Calculated properties

With LDA, we obtain for a two-dimensional crystal of ScGeBiSe₄ (remark: doubtful) an ionization potential of 6.48 eV.